crystal & symmetry & theory & remark & formation energy per atom [eV atom⁻¹] & measured \\
\hline
La3Y2LuSb3Bi3 & Cm & TM & doubtful: it includes the strain energy of another functional's geometry & -1.09 & - \\
GaB₄P₄Sb & I-4 & r2SCAN+rVV10+SOC & - & -0.24 & - \\
Cd₈S₇Se & P3m1 & r²SCAN & - & -0.82 & - \\
RhPtSi & F-43m & LDA & - & -0.83 & - \\
InAsS₄ & I-4 & PET-MAD-S 1.6+D3(BJ) (machine-learned potential) & - & -0.40 & - \\
copper indium selenide (CuInSe₂) & R3m & TM & doubtful: it includes the strain energy of another functional's geometry & -0.31 & CuInSe2 (I-42d): formation enthalpy -200 kJ/mol \\
kesterite-type Cu₂ZnGeTe₄ & - & r2SCAN+D3(BJ) & - & -0.20 & - \\
Mg₄PtCuGe₂ & P-6m2 & BEEF-vdW & - & -0.26 & - \\
Bi₂SeS & R3m & HSE06 & - & -0.08 & - \\
Ca4AsSbO & I4mm & r²SCAN & - & -1.91 & - \\
Ti₄NbVSi₄ & P4/m & SCAN & - & -0.75 & - \\
YCu₂Ga₂ & I4/mmm & WC & - & -0.44 & - \\
PtTe₅ & Cmmm & r2SCAN+rVV10 & - & -0.14 & - \\
La2SbTe & R-3m & HSE06 & - & -1.72 & - \\
Al₄SiGe₃P₄ & Cm & rMS-RPBEl & doubtful: the cell isn't fully relaxed & -0.37 & - \\
TiMo₃Si₂C₆ & P3m1 & r2SCAN+rVV10 & doubtful: it includes the strain energy of another functional's geometry & 0.14 & - \\